With HSE06, we obtain for Sr3CaF8 (Pm-3m) a computed energy band gap of 9.0 eV.